Simulation summary

Calculations on antipolar orthorhombic (Pbca) ZrO2 with Al on 6.25% of the cation sites, Ga on 6.25% of the cation sites and compensating vacancies on 3.12% of the O sites (stress-free, one quasi-random Zr28Al2Ga2O62 cell) with r2SCAN+rVV10 yield an effective coordination number of O of 3.3 and an average bond length of O of 2.111 Å.
Calculations on t-ZrO2 (space group P42/nmc) co-doped with 6.25% Al and 3.12% Ge on cation sites plus 1.56% compensating V_O per O site (zero pressure, one Zr29Al2GeO63 SQS) with r2SCAN+rVV10 yield an effective coordination number of O of 3.1 and an average bond length of O of 2.095 Å.
Calculations on Al/Nb co-substituted Pca2₁ HfO2 (Al on 6.25% of cation sites, Nb on 6.25% of cation sites) ((001) film, biaxial strain ε = -2%, one quasi-random cation arrangement in a Hf28Al2Nb2O64 cell) with r2SCAN+rVV10 yield an effective coordination number of O of 3.3 and an average bond length of O of 2.090 Å.
Calculations on La/Mo co-substituted Pca2₁ HfO2 (La on 6.25% of cation sites, Mo on 3.12% of cation sites) (zero pressure, one Hf29La2MoO64 SQS) with r2SCAN+rVV10 yield an effective coordination number of O of 3.3 and an average bond length of O of 2.126 Å.
With r2SCAN+rVV10, we obtain for Y/V co-substituted Pca2₁ ZrO2 (Y on 9.38% of cation sites, V on 9.38% of cation sites) (zero pressure, one Zr26Y3V3O64 SQS) (remark: the polar phase is strongly distorted) an effective coordination number of O of 3.0 and an average bond length of O of 2.085 Å.
With r2SCAN+rVV10, we obtain for tetragonal (P42/nmc) ZrO2 co-doped with 6.25 at.% La and 6.25 at.% V (cation basis) (zero pressure, one Zr28La2V2O64 SQS) an effective coordination number of O of 3.0 and an average bond length of O of 2.100 Å.
With r2SCAN+rVV10, we obtain for barium-doped tetragonal Hf0.25Zr0.75O2 (space group P42/nmc) with Ba on 6.25% of its cation sites and compensating vacancies on 3.12% of its O sites (zero pressure, one Zr23Hf7Ba2O62 SQS) (remark: the tetragonal cell is distorted, and is tetragonal only on average) an effective coordination number of O of 3.3 and an average bond length of O of 2.150 Å.
With r2SCAN+rVV10, we obtain for non-polar orthorhombic (Pbcn) Hf0.5Zr0.5O2 with Bi on 12.5% of the cation sites and compensating vacancies on 3.12% of the O sites (stress-free, one quasi-random Hf14Zr14Bi4O62 cell) an effective coordination number of O of 2.8 and an average bond length of O of 2.097 Å.
With r2SCAN+rVV10, we obtain for t-phase (P42/nmc) Hf0.5Zr0.5O2 with Sn dopants on 6.25% of cation sites and non-charge-compensating vacancies on 1.56% of O sites (zero pressure, one Hf15Zr15Sn2O63 SQS) an effective coordination number of O of 3.2 and an average bond length of O of 2.136 Å.
Calculations on Hf0.5Zr0.5O2 in the tetragonal P42/nmc phase with 18.8% tin substitution on the cation sublattice (zero pressure, one Hf13Zr13Sn6O64 SQS) with r2SCAN+rVV10 yield an effective coordination number of O of 3.1 and an average bond length of O of 2.118 Å.
With r2SCAN+rVV10, we obtain for O-doped rock-salt (Fm3̄m) Al0.75Sc0.25N with 6.25% O on the anion sublattice and 2.08% charge-compensating vacancies on the cation sublattice (zero pressure, one Al35Sc12N45O3 SQS) an effective coordination number of O of 4.7 and an average bond length of O of 2.075 Å.
With r2SCAN+rVV10, we obtain for barium-doped tetragonal Hf0.5Zr0.5O2 (space group P42/nmc) with Ba on 3.12% of its cation sites and compensating vacancies on 1.56% of its O sites (zero pressure, one Zr16Hf15BaO63 SQS) (remark: the tetragonal cell is distorted, and is tetragonal only on average) an effective coordination number of O of 3.4 and an average bond length of O of 2.149 Å.
Calculations on aluminum-doped tetragonal Hf0.5Zr0.5O2 (space group P42/nmc) with Al on 6.25% of its cation sites and compensating vacancies on 1.56% of its O sites (coherent with the (111) plane of the polar phase at -1% biaxial strain, in its own most stable orientation, one SQS supercell (Hf15Zr15Al2O63)) with r2SCAN+rVV10 (remark: the tetragonal cell is distorted, and is tetragonal only on average) yield an effective coordination number of O of 3.2 and an average bond length of O of 2.110 Å.
With r2SCAN+rVV10, we obtain for Gd,Ga-codoped polar orthorhombic (Pca2_1) ZrO2 with Gd on 6.25% and Ga on 6.25% of the cation sites and compensating vacancies on 3.12% of the O sites (zero pressure, one Zr28Gd2Ga2O62 SQS) an effective coordination number of O of 3.3 and an average bond length of O of 2.130 Å.
With r2SCAN+rVV10, we obtain for yttrium-doped tetragonal Hf0.5Zr0.5O2 (space group P42/nmc) with Y on 6.25% of its cation sites and compensating vacancies on 1.56% of its O sites (coherent with the (001) plane of the polar phase at +3% biaxial strain, in its own most stable orientation, one SQS supercell (Hf15Zr15Y2O63)) (remark: the tetragonal cell is distorted, and is tetragonal only on average) an effective coordination number of O of 3.1 and an average bond length of O of 2.131 Å.
Calculations on antipolar orthorhombic (Pbca) Hf0.5Zr0.5O2 with Si on 6.25% of the cation sites (clamped to the polar phase's (111) plane at +1% biaxial strain, in its own lowest orientation, one quasi-random Hf15Zr15Si2O64 cell) with r2SCAN+rVV10 yield an effective coordination number of O of 3.1 and an average bond length of O of 2.093 Å.